rSCAN gives magnesium silver manganese oxide (MgAg₂Mn₂O₆) [R3̄] (remark: doubtful: it includes the strain energy of another functional's geometry) a formation energy of -1.7 eV per atom.
LDA gives Ga₅Al₃TeSe₇ [P3m1] (remark: doubtful: it includes the strain energy of another functional's geometry) a formation energy of -0.6 eV per atom.
PBEsol predicts that barium copper gold silicide (Ba₄CuAuSi₆) [Fmm2] has a formation energy of -0.5 eV per atom.
PET-OMat-S (machine-learned potential) predicts that VNi₇ intermetallic [Fm3̄m] has a formation energy of -0.1 eV per atom.
rev-vdW-DF2 gives tantalum molybdenum selenide (Ta₃MoSe₈) [Imm2] a formation energy of -0.8 eV per atom.
PET-OMat-S (machine-learned potential) gives IrNiCu₃Al₅ intermetallic [Cm] a formation energy of -0.4 eV per atom.
PBE+U predicts that LiCaFe2F7 [Imma] has a formation energy of -3.1 eV per atom.
r2SCAN gives potassium copper gold carbide (K₂CuAuC₄) [P4/mmm] a formation energy of 0.1 eV per atom.
HSE06 gives MgGa₂GeO₆ [R3̄] a formation energy of -2.1 eV per atom.
r2SCAN gives Na6CrS4 [P63mc] (spins ferromagnetic) a formation energy of -1.2 eV per atom.
PET-MAD-S 1.6 (machine-learned potential) predicts that B₄NPSb₂ [R3m] has a formation energy of 0.4 eV per atom.
rVV10 predicts that C6H16O4P2 [P-1] has a formation energy of -0.4 eV per atom.
HSE06 gives MgY2Zn2Cd2 [P-1] (P-1 order with 29% unlike pairs) (remark: doubtful: it includes the strain energy of another functional's geometry) a formation energy of -0.3 eV per atom.
WC gives Zr₃PtNiZnAl₃ [P6̄] (remark: doubtful: it includes the strain energy of another functional's geometry) a formation energy of -0.7 eV per atom.
AM05 gives Nb2C [Pnma] (remark: doubtful: it includes the strain energy of another functional's geometry) a formation energy of -0.6 eV per atom. Measurements on Nb2C (hexagonal) find a formation enthalpy of -186.2 kJ/mol (298 K).
PET-OMat-S (machine-learned potential) gives In₅Sb₃As₂ [C2] a formation energy of -0.2 eV per atom.
r2SCAN predicts that Nb₃Ni₂Si₃Ge [Cm] has a formation energy of -0.5 eV per atom.
SCAN gives cubic inverse perovskite Ca₃SiO a formation energy of -1.6 eV per atom.
r2SCAN gives AgCu2GaS4 [Pmn21] a formation energy of -0.4 eV per atom.
r2SCAN predicts that CrPt₄ intermetallic [I4/m] (remark: not the ground state) has a formation energy of -0.2 eV per atom.
r2SCAN+rVV10 predicts that V₂Cu₃Pd₃ intermetallic [Fmmm] has a formation energy of -0.1 eV per atom.
LDA gives Sc₂TiIn intermetallic [P4/mmm] a formation energy of -0.2 eV per atom.
r2SCAN gives VPt₂Al₄ intermetallic [R3̄m] (remark: not the ground state) a formation energy of -0.9 eV per atom.
PBEsol predicts that Cd₃Hg₃SSe₅ [P3m1] has a formation energy of -0.4 eV per atom.
PET-OMat-S (machine-learned potential) gives iron palladium arsenide (FePdAs) [P4/nmm] a formation energy of -0.2 eV per atom.
LDA predicts that strontium gold arsenide (SrAuAs) [P6₃/mmc] (remark: doubtful: it includes the strain energy of another functional's geometry) has a formation energy of -1.0 eV per atom.
r2SCAN+rVV10 predicts that Hf2MoSnTe6S2 [P2/m] has a formation energy of -0.7 eV per atom.
PET-MAD-S 1.6+D3(BJ) (machine-learned potential) gives RbTlSc2S4 [P-6m2] a formation energy of -1.9 eV per atom.
WC predicts that HgCd₆Se₅Te₂ [R3m] (remark: doubtful: it includes the strain energy of another functional's geometry) has a formation energy of -0.4 eV per atom.
PET-OMat-S (machine-learned potential) predicts that Fe₂Pd₇ intermetallic [P6̄2m] has a formation energy of -0.1 eV per atom.
PET-OMat-S (machine-learned potential) predicts that Co2Pd2Si [Cmmm] has a formation energy of -0.1 eV per atom.
RPA@PBEsol predicts that palladium iron boride (PdFe₅B₂) [Immm] (remark: doubtful: it includes the strain energy of another functional's geometry) has a formation energy of -0.1 eV per atom.